ωB97X-D3(BJ) predicts that the vapor-phase oxidative addition (OA) step Mo(CH2CHCHCH2)2 + SiH2Cl2 → Mo(CH2CHCHCH2)2(SiH2Cl)Cl has a charge on the molybdenum centre in the product by Hirshfeld partitioning of 0.48 e.